{"compound": "orthorhombic Sn2GeSi", "space_group": "Pmm2", "system": "(100) biaxial strain, ε_∥ = +1.5%, ε_⊥ = 0", "method": "r²SCAN", "density of states within about 0.2 eV of the Fermi level [states/eV per atom]": 0.043, "energy relative to the unstrained cell [meV/atom]": 5.212, "mean in-plane stress, positive in tension [GPa]": 2.034}
{"compound": "orthorhombic magnesium tin arsenide (MgSnAs2)", "space_group": "Ima2", "system": "in the unit cell of MgSnSb2", "method": "GGA-PBEsol", "density of states within about 0.2 eV of the Fermi level [states/eV per atom]": 0.467}
{"compound": "TiCoSi", "space_group": "P-62m", "method": "LDA", "density of states within about 0.2 eV of the Fermi level [states/eV per atom]": 0.767}
{"compound": "tetragonal strontium titanium niobium oxide (Sr2TiNbO6)", "space_group": "I4/m", "method": "BLYP", "density of states within about 0.2 eV of the Fermi level [states/eV per atom]": 0.246}
{"compound": "hcp magnesium", "space_group": "P6_3/mmc", "system": "biaxial ε_∥ = -1.2%, (11-20) plane", "method": "GGA-PBEsol", "density of states within about 0.2 eV of the Fermi level [states/eV per atom]": 0.376, "mean Fermi velocity [10⁵ m/s]": 10.08, "energy relative to the unstrained cell [meV/atom]": 1.434, "mean in-plane stress, positive in tension [GPa]": -0.903}
{"compound": "hexagonal intermetallic CoCu", "space_group": "P-6m2", "system": "biaxial ε_∥ = +1.5%, (10-10) plane", "method": "LDA", "density of states within about 0.2 eV of the Fermi level [states/eV per atom]": 1.166, "mean Fermi velocity [10⁵ m/s]": 2.801, "spin polarisation near the Fermi level [%]": -64.94, "largest spin moment on one atom [μB]": 1.434, "energy relative to the unstrained cell [meV/atom]": 4.613, "mean in-plane stress, positive in tension [GPa]": 4.737}
{"compound": "tetragonal intermetallic Zr2Cu", "space_group": "I4/mcm", "method": "GGA-PBEsol", "density of states within about 0.2 eV of the Fermi level [states/eV per atom]": 1.273}
{"compound": "TiCoPtAl", "space_group": "Pmmm", "method": "GGA-PBEsol", "density of states within about 0.2 eV of the Fermi level [states/eV per atom]": 0.745, "mean Fermi velocity [10⁵ m/s]": 3.114, "spin polarisation near the Fermi level [%]": 26.89, "largest spin moment on one atom [μB]": 0.858}
{"compound": "tetragonal LuNi2B2C (lutetium nickel borocarbide)", "space_group": "I4/mmm", "method": "WC", "density of states within about 0.2 eV of the Fermi level [states/eV per atom]": 0.487}
{"compound": "tetragonal intermetallic CuIn4", "space_group": "I4/mmm", "method": "GGA-PBE", "density of states within about 0.2 eV of the Fermi level [states/eV per atom]": 0.405, "shear modulus (Hill average) [GPa]": 3.05, "Young's modulus (Hill average) [GPa]": 8.93, "elastic constant C11 [GPa]": 55.68, "elastic constant C12 [GPa]": 29.78, "elastic constant C13 [GPa]": 38.15}
{"compound": "Ag2Cu2Al", "space_group": "Immm", "system": "+2.4% biaxial strain in the (100) plane", "method": "GGA-PBEsol", "density of states within about 0.2 eV of the Fermi level [states/eV per atom]": 0.269}
{"compound": "CaF2-type nickel disilicide", "system": "biaxial ε_∥ = -1.2%, (001) plane", "method": "GGA-PBEsol", "density of states within about 0.2 eV of the Fermi level [states/eV per atom]": 0.302, "mean Fermi velocity [10⁵ m/s]": 6.702}